DFT results

We ran PBE on In2GaS3 [Immm] and found that its volume per atom is 21.9 A^3/atom. We ran r2SCAN on an isolated sheet of Ti2S3Se and found that its electron affinity χ is 5.83 eV. We ran PBE on TiCo2Al3 [P-3m1] and found that its net magnetization is 0.18 μ_B/atom. When YInGa4Al2N8 [Pm] (-2.4% uniaxial strain along [100]) is calculated with PBE0@PBE, the calculated band gap Eg is 3.35 eV. When 3R graphite (C) (ε_biax = -2% in the (0001) plane) is calculated with rev-vdW-DF2, the lowest zone-center optical phonon frequency (negative if imaginary) is 847.2 1/cm. When MgSn5O6 [P4mm] is calculated with rev-vdW-DF2, the hole effective mass (harmonic mean over directions) is 1.324 m0. We ran PBEsol on Ca2MnNiO6 [P4/mmm] and found that its average DOS within approximately ±0.2 eV of the Fermi level is 0.678 states/eV per atom, its spin polarisation in the vicinity of the Fermi level is 56.82 % and its maximum spin magnetic moment on a single atom is 2.195 Bohr magnetons. When Ga8Se5S3 [P3m1] is calculated with r2SCAN+D3(BJ), the volume per atom is 23.4 A^3/atom. When MgCdTe2 [P-4m2] is calculated with SevenNet-l3i5 (machine-learned potential), the ΔE relative to Cm is -2.08 meV per atom. When Sn3GeSi2N8 [Imm2] (-2.4% biaxial strain in the (010) plane) is calculated with WC, the calculated band gap Eg is 0.68 eV. When half-Heusler ScPdSb [F-43m] is calculated with MACE-MPA-0 (machine-learned potential) (remark: without LO-TO splitting), the highest Γ-point phonon frequency is 200 1/cm. When Cs2VPbCl6 [Fm-3m] is calculated with LAK, the maximum spin magnetic moment on a single atom is 2.625 Bohr magnetons.